Computed values

| Compound | Space group | System | Functional | Remark | Result |
|---|---|---|---|---|---|
| 1T-hafnium(IV) sulfide | P3̄m1, no. 164 | uniaxially strained by +1.5% along [112̄0], zero transverse strain | rev-vdW-DF2 | - | calculated direct gap Eg,dir 1.833 eV |
| In2PbICl5 | P1 | - | HSE06 | - | calculated band gap 2.9 eV |
| rhombohedral V₄Mo₃ | R3̄m, no. 166 | - | HSE06 | doubtful: it includes the strain energy of another functional's geometry | enthalpy of formation -0.1 eV per atom |
| tetragonal cuprous aluminum tetrabromide | I4̄, no. 82 | - | PBEsol0 | - | elastic constant C33 21.37 GPa; elastic constant C44 11.28 GPa; Hill-averaged Poisson ratio 0.197; longitudinal sound velocity vl (polycrystalline) 2.151 km/s; isotropic aggregate VS 1.322 km/s; Debye temperature from elastic wave velocities 141.3 K |
| tetragonal BeAuVO₄ | I4̄, no. 82 | in the BeAgVO₄ lattice | r2SCAN | without LO-TO splitting | maximum zone-center phonon frequency (no LO-TO splitting) 880 cm-1 |
| rhombohedral Au₂SnSb | R3̄m, no. 166 | -1.5% (112̄0) biaxial strain | PBEsol | - | lowest optical phonon frequency at Γ (imaginary shown as negative) 78.14 cm-1 |
| cubic PdAuSn | F4̄3m, no. 216 | - | GAM | - | enthalpy of formation 0.0 eV per atom |
| orthorhombic Lu₂S₂Te | Immm, no. 71 | - | TASK | - | calculated band gap 2.8 eV |
| tetragonal Y₃Ga | P4/mmm, no. 123 | - | LDA | - | enthalpy of formation -0.3 eV per atom |
| rhombohedral BaNiBr₆ | R3̄m, no. 166 | - | PET-OMAD-S (machine-learned potential) | - | elastic constant C44 15.29 GPa; Hill-averaged Poisson ratio 0.311; longitudinal sound velocity vl (polycrystalline) 2.807 km/s; isotropic aggregate VS 1.471 km/s; Debye temperature from elastic wave velocities 162.6 K |
| tetragonal Mg₂ScZrAu₂Cu₂ | P4̄m2, no. 115 | in the Mg₂ScZrAu₂Ag₂ lattice | PBEsol | - | near-Fermi-level density of states (DOS, window half-width ≈ 0.2 eV) 0.620 states/eV per atom |
| tetragonal ordered Mo₀.₂₅W₀.₇₅S₃ | P4, no. 75 | - | rVV10 | - | atomic volume 25 Å3/atom |
| monoclinic barium metaniobate | C2/m, no. 12 | - | HISS+SOC | - | bulk elastic modulus 96 GPa |
| ZrPdSn | F-43m | - | PBEsol | without LO-TO splitting | maximum zone-center phonon frequency (no LO-TO splitting) 200 cm-1 |
| Au2CrO2 | P-3m1 | +1% biaxial strain in the (0001) plane | HSE06 | - | calculated band gap 0.0 eV |
| Hf2Zr2O | P-3m1 | - | HSEsol | - | atomic volume 18 Å3/atom |